crystal & case & functional & remark & segregation energy at the most stable site, relative to an interstitial site in bulk Rh (negative = favorable segregation) [eV] \\
\hline
N at the Σ3 (112)[1-10] symmetric tilt grain boundary in fcc Rh & one solute atom per 0.71 nm² & PBEsol & the same calculation in r2SCAN missed its lab check & -0.74 \\
H at the coincidence interface of Rh(111) with Ti-terminated TiN(111) & one solute atom per 1.00 nm², matched at 16:13 surface cells, rotated by 13.9°, TiN strained by -0.4% and -0.4% & PBEsol & not checked against measurements; an idealized interface, with no sites tried inside the TiN & -0.31 \\